Calculations on the reaction H2O → OH* + H* (dissociative adsorption) on Cu(110) clean surface (1.08 nm² supercell) with r2SCAN+rVV10 yield a R(H-O) in the transition-state geometry, bond broken of 1.39 angstrom and a lower-bound estimate of the transition structure's imaginary frequency of 1350 cm-1.